substrate-free Hf₀.₅Zr₀.₅O₂ film with a thickness of 8 cation layers, cut parallel to the (111) plane of the polar Pca21 crystal, polar axis c, Hf and Zr in alternate planes, with 4 × (O replaced by 2 F) on each face per 45 Å² cell by PBEsol on r2SCAN+rVV10 geometries (remark: not checked against measurements) -> vacuum level at the polarization's positive face minus that at its negative face -1.74 eV